Simulation summary

formula & space group & system & functional & remark & result \\
\hline
Σ9 (114)[1-10] symmetric tilt grain boundary in rock-salt MgO & - & - & hybrid DFT (HSE06) & from thin grains and few k-points, so it can be tenths of an eV off & calculated band gap 4.34 eV; highest occupied level relative to the bulk valence band maximum 0.53 eV; lowest empty level relative to the bulk conduction band minimum -1.67 eV \\
GaN & P63mc & ordered alloy with Sc on 1 of 2 Ga sites, wurtzite structure, neutral GaScN2 cell of symmetry P3m1, Sc fills whole (0001) planes, in tension along [0001], other stresses relaxed & HSE06 on r²SCAN geometries & on a coarse k-mesh that may miss the band edges & band gap (from the highest filled to the lowest empty level, so zero if the guest adds carriers, at r2SCAN's highest stress) 2.56 eV \\
ZrO2 (zirconia) & P42/nmc, no. 137 & tetragonal structure, in tension along [001], other stresses relaxed & DFT (r2SCAN) & on a k-mesh that may miss the band edges & calculated band gap (at 0% tensile strain) 4.59 eV; calculated band gap (at 1% tensile strain) 4.64 eV; calculated band gap (at 2.5% tensile strain) 4.68 eV \\
Σ13 (510)[001] symmetric tilt grain boundary in diamond-cubic Si & - & - & hybrid DFT (HSE06) & from thin grains and few k-points, so it can be tenths of an eV off; a lower structure may exist & calculated band gap 1.44 eV; highest occupied level relative to the bulk valence band maximum -0.26 eV; lowest empty level relative to the bulk conduction band minimum 0.04 eV \\
SiC (silicon carbide) & P63mc, no. 186 & cleavage on the (0001) plane, 4H crystal split into Si- and C-terminated halves between atomic planes separated by 1.89 Å & DFT (r2SCAN) & on a k-mesh that may miss the band edges & calculated band gap (at a rigid opening of 0.15 Å) 2.46 eV; calculated band gap (at a rigid opening of 0.3 Å) 2.16 eV; calculated band gap (at a rigid opening of 0.45 Å) 1.86 eV; calculated band gap (at a rigid opening of 0.52 Å) 1.73 eV; calculated band gap (at a rigid opening of 0.6 Å) 1.58 eV; calculated band gap (at a rigid opening of 0.8 Å) 1.27 eV \\
monoclinic HfO2 with a (-121) twin boundary & - & - & hybrid DFT (HSE06) & from thin grains and few k-points, so it can be tenths of an eV off; the two grains' band edges are offset, which narrows the gap & calculated band gap 5.24 eV; highest occupied level relative to the bulk valence band maximum -0.03 eV; lowest empty level relative to the bulk conduction band minimum -0.32 eV \\
AlN & P63mc & ordered alloy with Ge on 1 of 8 Al sites, wurtzite structure, neutral Al7GeN8 cell of symmetry P3m1, in tension along [0001], other stresses relaxed & HSE06 on r²SCAN geometries & on a coarse k-mesh that may miss the band edges & band gap (from the highest filled to the lowest empty level, so zero if the guest adds carriers, at r2SCAN's highest stress) 0.00 eV \\
the Σ9 (111)/(-1-15)[1-10] asymmetric tilt grain boundary in diamond-cubic C & - & - & hybrid DFT (HSE06) & from thin grains and few k-points, so it can be tenths of an eV off; the two grains' band edges are offset, which narrows the gap; the boundary was relaxed in a higher electronic state & calculated band gap 2.59 eV; highest occupied level relative to the bulk valence band maximum 0.02 eV; lowest empty level relative to the bulk conduction band minimum -2.67 eV \\
Al2O3 (alumina) & R-3c, no. 167 & cleavage on the (10-10) plane, corundum structure, cleaved between layers 1.15 Å apart, both surfaces O-terminated & DFT (r2SCAN) & on a k-mesh that may miss the band edges & calculated band gap (at a rigid opening of 0.15 Å) 6.90 eV; calculated band gap (at a rigid opening of 0.3 Å) 6.47 eV; calculated band gap (at a rigid opening of 0.45 Å) 5.94 eV; calculated band gap (at a rigid opening of 0.52 Å) 5.67 eV; calculated band gap (at a rigid opening of 0.6 Å) 5.37 eV; calculated band gap (at a rigid opening of 0.8 Å) 4.62 eV \\
Ge (germanium) & Fd-3m, no. 227 & shear plane (001), shear direction [110], remaining stresses zero & DFT (r2SCAN) & on a k-mesh that may miss the band edges & calculated band gap (at 31.5% shear strain) 0.00 eV \\
LiNbO3 (lithium niobate) & R3c, no. 161 & LiNbO3-type phase, stretched in the [2-1-13] direction under uniaxial stress conditions & HSE06 on r²SCAN geometries & on a coarse k-mesh that may miss the band edges & band gap (at r2SCAN's highest stress) 4.75 eV \\
InP (indium phosphide) & F-43m, no. 216 & under hydrostatic tension & HSE06 on r²SCAN geometries & on a coarse k-mesh that may miss the band edges & band gap (at r2SCAN's highest stress) 0.00 eV \\
SiO2 & P3121 & α-quartz structure, in tension along [10-11], other stresses relaxed & HSE06 on r²SCAN geometries & the indices depend on the axes' setting, which may be turned 180° about c from the usual one; on a coarse k-mesh that may miss the band edges & band gap (at r2SCAN's highest stress) 4.11 eV \\
Si3N4 (silicon nitride) & P63/m, no. 176 & structure type: β-Si3N4, uniaxial loading ⊥ (0001), zero lateral strain & HSE06 on r²SCAN geometries & on a coarse k-mesh that may miss the band edges & band gap (at r2SCAN's highest stress) 2.29 eV \\
AlAs & F-43m & cleavage on the (110) plane, cut between atomic planes 2.01 Å apart, with Al and As outermost on both sides & DFT (r2SCAN) & on a k-mesh that may miss the band edges & calculated band gap (at a rigid opening of 0.15 Å) 1.79 eV; calculated band gap (at a rigid opening of 0.3 Å) 1.76 eV; calculated band gap (at a rigid opening of 0.45 Å) 1.73 eV; calculated band gap (at a rigid opening of 0.6 Å) 1.70 eV; calculated band gap (at a rigid opening of 0.66 Å) 1.68 eV; calculated band gap (at a rigid opening of 0.8 Å) 1.63 eV \\
free-standing monolayer PdSe2 (pentagonal) & - & - & dielectric-dependent range-separated hybrid r²SCAN & - & calculated band gap 2.80 eV \\